Calculated properties

Na$_2$Cr(CO$_3$)(PO$_4$) (P2$_1$/m, No. 11) by r2SCAN+U -> number of electrons in occupied 3d states per Cr atom 4.1, occupied Cr 3d band centre relative to the VBM -1.88 eV, number of electrons in occupied 2p states per C atom 1.4, occupied C 2p band centre relative to the VBM -6.10 eV, number of electrons in occupied 3p states per P atom 1.1, occupied P 3p band centre relative to the VBM -5.58 eV
Tl3Bi2NpTe6 (C2/m) by r2SCAN+rVV10 -> number of electrons in occupied 6s states per Tl atom 1.9, occupied Tl 6s band centre relative to the VBM -5.09 eV, number of electrons in occupied 6p states per Tl atom 1.1, number of electrons in occupied 6s states per Bi atom 2.0, occupied Bi 6s band centre relative to the VBM -11.04 eV, number of electrons in occupied 6p states per Bi atom 2.5